Calculated properties

La10Ag8ZnPt (I4/mmm) | PBEsol | density of states N(E) averaged over approximately EF ± 0.4 eV 1.021 states/eV per atom
Ti2SnHfS8 (P3m1) | LDA (remark: doubtful: the gap is so narrow that the bands may be inverted) | orientationally averaged effective hole mass (harmonic average) 0.864 m_e
CuB₂SiO₆ (R3̄) | PBEsol | enthalpy of formation -2.12 eV atom⁻¹
Ti₅Al₂C₂N (R3̄m) | PBEsol | volume 12.6 Å^3/atom
CmCl₃ (P6₃/m), sheared by +1.2% between the [112̄0] and [11̄00] axes | PBEsol | highest spin magnetic moment among all atomic sites 6.674 Bohr magnetons | strain energy 0.209 meV atom⁻¹ | shearing stress 0.195 GPa
CdBi₂S₄ (R3̄m), -0.75% uniaxial deformation along [11̄00] | HSE06+D3 | computed energy band gap 1.68 eV
PtPd5 (C2/m) | MACE-MPA-0 (machine-learned potential) | lowest zone-center optical phonon frequency (negative if imaginary) 92.75 1/cm
ZnPbHg₆Se₈ (Pm) | PET-OMat-S (machine-learned potential) | enthalpy of formation -0.26 eV atom⁻¹
Ca₂ScBiO₆ (Fm3̄m), with the lattice vectors of Sr₂ScBiO₆ | HSE06 | average nearest-neighbor distance 2.226 angstrom | ⟨d⟩ from the Ca site to its 12 NNs 2.912 angstrom
FeCu₇ (Fm3̄m) | BEEF-vdW | magnetic moment 0.30 μB per atom
CS₁₄ (R3̄m) | LDA | orientationally averaged effective hole mass (harmonic average) 3.102 m_e
Cu₃VSe₂Te₂ (R3m) | MACE-MPA-0 (machine-learned potential) | Hill shear modulus 19.27 GPa | Hill Young's modulus EH 46.98 GPa | maximum phonon frequency at Γ (simulation cell) 321.3 1/cm | E − E(Cmm2 ordering) 4.672 meV atom⁻¹ | νH 0.219 | longitudinal sound speed in the polycrystalline material 3.110 km s⁻¹
CdGa₄S₇ (C2/c) | PBEsol | volume 22.5 Å^3/atom
Ba₂TiSnO₆ (P4/mmm) | r2SCAN+rVV10 (remark: doubtful: it includes the strain energy of another functional's geometry) | enthalpy of formation -3.07 eV atom⁻¹
GeBr₄ (germanium(IV) bromide) (C2/c), at a pressure of 8 GPa | HSE06+D3 | a-axis length 11.20 angstrom | b 4.970 angstrom | unit-cell edge length c 9.909 angstrom | calculated density 5.277 g/cm³ | average nearest-neighbor distance 2.249 angstrom | ⟨d⟩ from the Ge site to its 4 NNs 2.249 angstrom
SnPt₂SSe₅ (P3m1), -3.6% biaxial strain parallel to (0001), zero out-of-plane strain | r2SCAN-L | computed smallest direct gap 1.028 eV
SrCu₂SiS₄ (P4̄2c), at a pressure of 6 GPa | GLLB-SC | orientationally averaged effective hole mass (harmonic average) 1.711 m_e
body-centered cubic elemental silver | SCC-DFTB (tight binding) | density of states N(E) averaged over approximately EF ± 0.2 eV 0.350 states/eV per atom | mean carrier speed at the Fermi energy 11.52 10⁵ m/s
VAu (P4/mmm) | PET-OMat-S (machine-learned potential) (remark: not the ground state) | volume 15.7 Å^3/atom
Nb4Li3 (P6/mmm) | LDA | enthalpy of formation 0.41 eV atom⁻¹
ordered IrCoSi₀.₇₅Ge₀.₂₅ (Pm) | HSE06 | computed energy band gap 0.00 eV
IrAl₃ (P6₃/mmc) | PBEsol | density of states N(E) averaged over approximately EF ± 0.2 eV 0.240 states/eV per atom
Au₂CuSn₄ (C2/m), +4.5% (010) biaxial strain | r2SCAN | density of states N(E) averaged over approximately EF ± 0.2 eV 0.367 states/eV per atom | average of the two in-plane principal stresses (tension taken as positive) 3.475 GPa
TaWSn₂S₈ (P3m1), with the lattice vectors of TaWV₂S₈ | HSE06+D3(BJ) | density of states N(E) averaged over approximately EF ± 0.4 eV 0.192 states/eV per atom